Calculations on Mg4Pt2SnGe [P-6m2] with DFT-r2SCAN yield a formation energy from the elements of -0.6 eV per atom.

With TPSS, we obtain for Ta$_4$V$_3$ [#191] (remark: doubtful: it includes the strain energy of another functional's geometry) a formation energy from the elements of 0.0 eV per atom.

Calculations on In2Ga5As6Sb [R3m] with PET-OMAD-S (machine-learned potential) yield a formation energy from the elements of -0.2 eV per atom.

Calculations on Sr$_2$GaNbO$_6$ [#87] with DFT-HSE06 (remark: doubtful: it includes the strain energy of another functional's geometry) yield a formation energy from the elements of -2.8 eV per atom.

With DFT-PBEsol, we obtain for V3Re5 [P4/mmm] a formation energy from the elements of -0.2 eV per atom.

With DFT (LDA), we obtain for CoGaGe [#216] a formation energy from the elements of -0.3 eV per atom.

Calculations on InGaBP$_3$ [#44] with DFT-r2SCAN yield a formation energy from the elements of -0.2 eV per atom.

Calculations on ordered ScZr$_{0.5}$Ti$_{0.5}$Au$_4$ [#139] with DFT (LDA) (remark: doubtful: it includes the strain energy of another functional's geometry) yield a formation energy from the elements of -0.7 eV per atom.

Calculations on BaSnSSe [#25] with PET-MAD-S 1.6 (machine-learned potential) yield a formation energy from the elements of -1.4 eV per atom.

With DFT (LDA), we obtain for Cs$_2$GaScO$_4$ [#10] (remark: doubtful: it includes the strain energy of another functional's geometry) a formation energy from the elements of -2.3 eV per atom.

With r2SCAN+rVV10, we obtain for In$_3$Ga$_2$AsBi$_4$ [#160] a formation energy from the elements of -0.1 eV per atom.

Calculations on CuIn$_3$As$_2$S$_2$ [#115] with SevenNet-l3i5 (machine-learned potential) yield a formation energy from the elements of -0.3 eV per atom.